First-principles data

r2SCAN+rVV10 run on Y3InO (space group P1) finished: C44 = 30.3 GPa, C55 = 30.0 GPa, C66 = 36.4 GPa, C14 = 8.6 GPa, C15 = -6.8 GPa, C16 = -5.3 GPa
r2SCAN meta-GGA run on monoclinic RbTaO3 (space group C2/m) finished: electron m* at 2° relative to the a axis = 2.8 m_e, electron effective mass along [010] = 5.0 m_e, electron mass 2° off the ab-plane normal = 26 m_e
r2SCAN+U+rVV10 run on NiPtCl6 (space group P-31c) finished: zz component of the Ni electric-field-gradient tensor in its principal axis system = 0.49 ×10²¹ V/m², EFG asymmetry (Ni) = 0.00, absolute value of eQV_zz/h at the nickel nucleus = 1.93 MHz, highest NQR transition frequency for Ni = 0.967 MHz, zz component of the Cl electric-field-gradient tensor in its principal axis system = 24.5 ×10²¹ V/m², EFG asymmetry (Cl) = 0.61
r2SCAN meta-GGA run on Ir2Pt (space group I4/mmm) finished: iridium 5d occupation number per atom = 7.8, occupied Ir 5d band centre relative to E_F = -3.95 eV, platinum 5d occupation number per atom = 8.9, occupied Pt 5d band centre relative to E_F = -4.06 eV
r2SCAN meta-GGA run on CsRuH2F8 (space group C2/m) finished: distance to the convex hull = 27 meV/atom, cohesive energy per atom = 3.68 eV/atom, density ρ = 3.25 g/cm^3
r2SCAN meta-GGA run on Ta6CrRh (space group I4/mmm) finished: computed E_g (with SOC) = 0.00 eV
r2SCAN meta-GGA run on InTaO4 (space group Cmmm) finished: minimum Ta–O interatomic distance = 1.96 Å, minimum In–O interatomic distance = 2.12 Å
r2SCAN+rVV10 run on Ba2NiZrS5 (space group Cmc21) finished: formation energy from the elements = -1.81 eV/atom
r2SCAN meta-GGA run on ZnCrO4 (space group P21/c) finished: absolute value of eQV_zz/h at the chromium nucleus = 8.67 MHz, highest NQR transition frequency for Cr = 4.87 MHz
r2SCAN meta-GGA run on Li6PuO6 (space group R-3m) finished: minimum Li–O interatomic distance = 1.94 Å, minimum Pu–O interatomic distance = 2.07 Å
r2SCAN meta-GGA run on Y3Ag2Au (space group P-3m1) finished: average Bader volume per Y atom = 16.6 Å3, average Bader volume per Ag atom = 28.9 Å3, average Bader volume per Au atom = 33.4 Å3
r2SCAN meta-GGA run on Au7Zn3Ga (space group C2/m) finished: N(E_F) with SOC = 0.27 per eV per atom
r2SCAN meta-GGA run on Tm2Co7B3 (space group P6/mmm) finished: minimum Co–B interatomic distance = 2.03 Å, shortest Co–Co distance = 2.40 Å, minimum Tm–Co interatomic distance = 2.85 Å
r2SCAN shifted to the HSE06 gap run on Tl2TiW3O12 (space group R-3m) finished: direct-transition absorption onset at α = 1 × 10⁴ cm⁻¹ = 4.12 eV, computed absorption onset relative to the band gap = 0.21 eV, direct-transition absorption onset at α = 10 × 10⁴ cm⁻¹ = 4.52 eV, optical absorption coefficient for vertical transitions at a wavelength of 589 nm = 0.00 per μm, η_max of an ideal 0.5 μm thick solar cell (direct transitions only) = 0.0 %
r2SCAN meta-GGA run on CaRu3B2 (space group P6/mmm) finished: ruthenium 4d occupation number per atom = 7.3, occupied Ru 4d band centre relative to E_F = -2.50 eV, boron 2p occupation number per atom = 2.4, occupied B 2p band centre relative to E_F = -3.76 eV
r2SCAN+U run on Fr3NpF6 (space group C2/m) finished: Np-projected spin moment magnitude from a calculation with spin-orbit coupling = 3.32 Bohr magnetons, net spin moment with SOC = 3.88 μB per formula unit